Computed values

vitreous In$_{2}$O$_{3}$, reaction In-O + H2S → In-SH + H-O of one molecule with one In-O bond, at one 2.12 Å bond picked for a low transition state, with the attacked In bonded to 6 O, and the leaving O to 3 In at angles of 93° and 102° to the bond, in the product by r2SCAN+rVV10 (remark: a learned potential made the glass; other bonds change too; the molecule falls apart with no barrier) => Bader charge on the attacked In atom 1.85 e, net atomic charge of the leaving O from Bader analysis -1.26 e, Bader charge on the S atom of the molecule -0.63 e, Bader charge on the transferred H atom 0.59 e